DFT results

* Σ19 (331)[1-10] symmetric tilt grain boundary in fcc Ir, 0 K tensile test along the boundary normal without Poisson contraction, 28-site bicrystal, smallest width 2.7 Å, boundary separation 13 Å, cutoff energy 450 eV, strain referenced to the pristine bicrystal length, tensile positive: r²SCAN (remark: not fully relaxed) normal stress (at 12.75% strain) 22.7 GPa, normal stress (at 13.5% strain) 20.8 GPa, normal stress (at 15% strain) 21.0 GPa
* Sn_Au at the Σ7 (321)[1̄11] STGB in fcc Au, boundary area 0.32 nm² per tin atom, laterally clamped tension normal to the boundary at 0 K, bicrystal with 44 sites, least width 5.1 Å, boundary spacing 12 Å, clean bicrystal length as gauge length, tension counted positive: GGA-PBEsol (remark: not fully relaxed) normal stress (at 11.25% strain) 8.6 GPa, normal stress (at 12% strain) 5.9 GPa, normal stress (at 15% strain) 6.2 GPa, normal stress (at 18% strain) 5.8 GPa